compound  space group  method  shear modulus (Hill average) [GPa]  Young's modulus (Hill average) [GPa]  highest zone-centre vibration of the computed cell [cm⁻¹]  energy of mixing from HfZrCl8 and HfTiCl8 in the P-1 structure [meV/atom]  Poisson's ratio (Hill average)
ordered Hf0.5Zr0.25Ti0.25Cl4  P1, No. 1  SevenNet-0+D3(BJ) (machine-learned potential)  6.68  16.99  392.0  -0.284  0.271